DFT results

HSE06 on r2SCAN+rVV10 geometries gives a free-standing (101) film of 8 cation layers cut from polar orthorhombic (Pca21) HfO2 (polar axis c, with 1 H2O taken up on each face and 1 × (H⁺ taken off on the positive face and H⁺ added on the negative face) per 36 Å² cell) (remark: not checked against measurements; sensitive to the arrangement of H; the k-mesh can miss a band edge) a bulk-referenced electron affinity (positive polarization face) of 1.03 eV and an electron affinity (EA) based on the bulk conduction band edge, on the face with negative polarisation charge of 1.26 eV.

r2SCAN+rVV10 predicts that an unsupported (001) nanosheet comprising 8 cationic layers of t-ZrO₂ (P42/nmc) (Miller indices referred to a 3.6 × 3.6 × 5.2 Å cell, 2 H₂O adsorbed per 26 Å² surface cell on each side) (remark: not checked against measurements; it may have no barrier to the lower form; sensitive to the arrangement of H; only metastable; the k-mesh can miss a band edge) has an electron affinity measured from the bulk EC to the mean of the two surface vacuum levels of 2.28 eV.